Calculated properties

a-Nb$_{0.6}$Si$_{0.4}$O$_{1.97}$N$_{0.22}$/GaN interface
functional: dielectric-dependent PBE0
remark: a learned potential made the glass
calculated insulator band gap: 5.298 eV

a-Hf$_{0.9}$Ca$_{0.1}$O$_{1.9}$/4H-SiC interface
functional: dielectric-dependent PBE0
remark: a learned potential made the glass
calculated insulator band gap: 6.236 eV

a-Y$_{0.8}$Si$_{0.2}$O$_{1.16}$N$_{0.29}$/4H-SiC interface
functional: dielectric-dependent PBE0
remark: a learned potential made the glass
calculated insulator band gap: 4.566 eV

a-Al$_{0.8}$Ba$_{0.2}$O$_{1.4}$/4H-SiC interface
functional: dielectric-dependent PBE0
remark: a learned potential made the glass
calculated insulator band gap: 6.930 eV